DFT results

crystal & system & method & remark & result \\
\hline
Ru(0001), with a quarter layer of O in hcp hollows (2×2) & surface Ru atom (bonded to 9 Ru, and to O and C of the adsorbate; 1.2 Å below the adsorbate-free surface's top heavy atom; one of 2 alike) beside reacted W(CO)6 (split into C5O5W (on Ru) and CO (on Ru)), coverage 0.99 per nm² & r2SCAN ΔSCF on r2SCAN+rVV10 geometries & its lab check passed, but had no case like this; other products may be lower & core-level Ru 3d5/2 binding energy (from the Fermi level, calibrated to one measured line) 279.82 eV; core-level Ru 3d5/2 binding-energy shift (relative to the substrate's own line) -0.17 eV; initial-state part of the Ru 3d5/2 shift (relative to the substrate's own line) -0.16 eV; final-state (screening) part of the Ru 3d5/2 shift (relative to the substrate's own line) -0.01 eV \\
clean (110)-oriented RuAl surface & surface Ru atom (bonded to 6 Al and 4 Ru, and to Al of the adsorbate; level with the adsorbate-free surface's top heavy atom) beside reacted AlMeCl2 (split into CH3AlCl (on Ru) and Cl (on Al and Ru)), adsorbate coverage of 1.00 per nm² & PBEsol ΔSCF on r2SCAN+rVV10 geometries & its lab check passed, but had no case like this; its calibration, in a metal, may not carry over; other products may be lower & core-level Ru 3d5/2 binding energy (from the Fermi level, calibrated to one measured line) 278.68 eV \\